{"formula": "Cd4 O1 S3", "sg": "Pmn2_1", "xc": "r²SCAN", "splitting of the top two valence bands [eV]": 0.00}